DFT results

1. BeO (beryllium oxide) [F-43m, #216]: r²SCAN average vibrational frequency of the beryllium atoms 696 1/cm, average vibrational frequency of the oxygen atoms 572 1/cm
2. Sm2O2Te [I4/mmm, #139], 600 K: r²SCAN phonon thermal conductivity in the a direction inside one 100 nm grain 3.4 W m-1 K-1, lattice contribution to the thermal conductivity along b within one grain of size 100 nm 3.4 W m-1 K-1, lattice contribution to the thermal conductivity along c within one grain of size 100 nm 0.94 W m-1 K-1
3. PbSe (lead selenide) [Cm, #8]: r2SCAN+rVV10 lattice vibrational free energy at 50 K 14 meV/atom, lattice vibrational free energy at 100 K 5 meV/atom, lattice vibrational free energy at 200 K -30 meV/atom, lattice vibrational free energy at 298 K -76 meV/atom, lattice vibrational free energy at 600 K -263 meV/atom, lattice vibrational free energy at 1000 K -571 meV/atom
4. K2CuAs [Cmcm, #63]: r2SCAN+rVV10 mean force-constant self-term for K 30 N/m, mean force-constant self-term for Cu 82 N/m, mean force-constant self-term for As 106 N/m
5. NH4BePO4 [Pna21]: r²SCAN maximum Pockels coefficient r_max 0.92 pm/V, largest product of the cubed refractive index and the Pockels coefficient 3.64 pm/V, max. EO figure of merit n³r/εr (εr parallel to the field) 0.59 pm/V
6. CoSi(BO3)2 [R-3, #148]: r2SCAN+U and HSE06 ε∞ 3.28, ionic contribution to the dielectric constant 5.03, real part of the refractive index 1.81, optical birefringence 0.083, normal-incidence reflectance below the band gap 0.083, electronic polarizability 8.48 Å³ per formula unit
7. VAu2 [Immm, #71]: r²SCAN Fermi-level density of states g(EF) in the presence of SOC 0.44 per eV per atom
8. Sr3W2O9 [C2/c, #15]: r²SCAN average vibrational frequency of the strontium atoms 126 1/cm, average vibrational frequency of the tungsten atoms 196 1/cm, average vibrational frequency of the oxygen atoms 434 1/cm